crystal; symmetry; system; functional; remark; result
hexagonal CdSe; P6₃mc; wurtzite, uniaxial tension along [101̄0], all other stress components relaxed; DFT (r2SCAN); -; "volume strain εV in tension at ε = 1% 0.3 %; volume strain εV in tension at ε = 2.5% 0.7 %; volume strain εV in tension at ε = 5% 1.3 %; volume strain εV in tension at ε = 7.5% 1.8 %; volume strain εV in tension at ε = 10% 2.4 %; volume strain εV in tension at ε = 12.5% 3.0 %"
rhombohedral Ga₂O₃; R3̄c; corundum-type, under pure shear stress along [21̄1̄0] on (0001); DFT (r2SCAN); -; "shear-induced dilatation at 15.1% shear strain 2.1 %; shear-induced dilatation at 15.8% shear strain 2.3 %; shear-induced dilatation at 16.2% shear strain 2.5 %; shear-induced dilatation at 16.6% shear strain 2.8 %; shear-induced dilatation at 17.5% shear strain 5.3 %"
cubic RuSi; Pm3̄m; relaxed [111] tensile loading at a fixed hydrostatic pressure of −2 GPa, stress and strain measured from equilibrium at that pressure; DFT (r2SCAN); past the first instability in r2SCAN; "volume strain εV in tension at ε = 22.5% 9.1 %; volume strain εV in tension at ε = 25% 10.1 %; volume strain εV in tension at ε = 27.5% 11.0 %; volume strain εV in tension at ε = 30% 12.0 %; volume strain εV in tension at ε = 32.5% 12.9 %"
Re; P63/mmc; in tension along [10-10], other stresses relaxed; DFT (r2SCAN); in r2SCAN the structure is unstable, or nearly so, even before it's strained; "volume strain εV in tension at ε = 1% 0.4 %; volume strain εV in tension at ε = 2.5% 1.0 %; volume strain εV in tension at ε = 5% 2.1 %; volume strain εV in tension at ε = 7.5% 3.1 %; volume strain εV in tension at ε = 10% 4.2 %; volume strain εV in tension at ε = 12.5% 5.3 %"
AlN; P6₃mc; ordered alloy formed by replacing 1 out of every 8 N atoms with Sb, wurtzite, charge-neutral Al₈N₇Sb supercell, space group P3m1, (101̄0)[1̄21̄0] shear, other stress components relaxed; DFT (r2SCAN); -; "shear-induced dilatation at 19.2% shear strain -0.8 %; shear-induced dilatation at 20.1% shear strain -0.7 %"
cubic NbN; Fm3̄m; fully relaxed (110)[001] shear deformation; DFT (r2SCAN); in r2SCAN the structure is unstable, or nearly so, even before it's strained; "shear-induced dilatation at 35% shear strain -0.2 %; shear-induced dilatation at 38.5% shear strain -0.2 %; shear-induced dilatation at 42% shear strain -0.1 %; shear-induced dilatation at 45.5% shear strain 0.3 %; shear-induced dilatation at 47.2% shear strain 0.5 %; shear-induced dilatation at 48.1% shear strain 0.8 %"
hexagonal SiC; P6₃mc; polytype 6H, shear plane (0001), shear direction [11̄00], other σij = 0; DFT (r2SCAN); -; "shear-induced dilatation at 21% shear strain -0.5 %; shear-induced dilatation at 24.5% shear strain -0.7 %; shear-induced dilatation at 26.2% shear strain -0.9 %; shear-induced dilatation at 26.7% shear strain -1.0 %"
Al3Sc; Pm-3m; L12 structure, in shear on (110) along [001], other stresses relaxed; DFT (r2SCAN); past the first instability in r2SCAN; "shear-induced dilatation at 24.5% shear strain 7.1 %; shear-induced dilatation at 28% shear strain 9.2 %; shear-induced dilatation at 31.5% shear strain 11.7 %; shear-induced dilatation at 35% shear strain 14.6 %; shear-induced dilatation at 38.5% shear strain 17.9 %"